formula & symmetry & case & functional & remark & calculated band gap [eV] & experimental value \\
\hline
C4H3F2N & Pbca & at 3 GPa & DD-RSH-CAM & - & 6.27 & - \\
Mg$_{4}$CdSnS$_{6}$ & P2/m, monoclinic & keeping the Mg$_{4}$CdZnS$_{6}$ lattice & HSE06 & - & 1.11 & - \\
NiAl$_{2}$S$_{4}$ & C2/m, monoclinic & - & HSE06 & - & 2.50 & - \\
NbVBr$_{6}$ & P-31m, trigonal & keeping the NbVI$_{6}$ lattice & rev-vdW-DF2 & - & 0.00 & - \\
Cu$_{4}$In$_{3}$Sn$_{2}$Sb & P3m1, trigonal & - & r²SCAN & - & 0.00 & - \\
Ni3Fe & Pmmn & -3% biaxial strain in the (001) plane & HSE06 & - & 0.00 & - \\
Li9NSe3 & Pm-3m & - & HSE06 & - & 3.22 & - \\
ZrMnZn$_{3}$Hg & R3m, rhombohedral & +0.8% strain applied along the [0001] axis & HSE12s & - & 0.00 & - \\
CoNiAgCu & Pmm2, orthorhombic & -0.5% strain applied along the [001] axis & HSE06 & - & 0.00 & - \\
Na$_{2}$BrI & R-3m, rhombohedral & - & evGW0@r2SCAN & - & 6.10 & - \\
Co2WSi3 & P-4m2 & +1.6% biaxial strain in the (001) plane, other dimensions held & GGA-PBEsol & - & 0.17 & - \\
D8m W$_{5}$Si$_{3}$ & - & - & GGA-PBEsol & - & 0.00 & band gap = 0 eV (a metal, no gap) \\
Pt$_{3}$PdTe$_{8}$ & R-3m, rhombohedral & keeping the Pt$_{3}$PdSe$_{8}$ lattice & HSE06+D3(BJ) & - & 0.00 & - \\
Ga$_{2}$Al$_{2}$NAs$_{3}$ & P-4m2, tetragonal & +2.25% (001) biaxial strain, out-of-plane dimension fixed & HSE06 & - & 1.17 & - \\
LiBi$_{2}$NbO$_{6}$ & R3, rhombohedral & R3 chemical order, 71% hetero-pairs & HSE06 & doubtful: a label or description may not fit the structure that was computed & 4.15 & - \\
FeCoSi & Pnma, orthorhombic & at 5 GPa & HSE06 & - & 0.00 & - \\